HSE predicts that AuAg4 (I4/m) (remark: without LO-TO splitting) has a top zone-centre optical mode of 143 cm⁻¹. DFT-LDA predicts that ScVTa2O8 (P2) has a net spin moment of 0.17 μB/atom. PBEsol+DMFT gives Ag2V2TiSe6 (P-31m) a largest local d moment surviving at long times in the paramagnet of 1.953 μB, a largest instantaneous d-electron local moment of 2.456 μB and an effective mass enhancement of 3.635. MACE-MPA-0 (machine-learned potential) gives tetragonal IrAlO4 (No. 109) a V/N of 10.1 Å³/atom.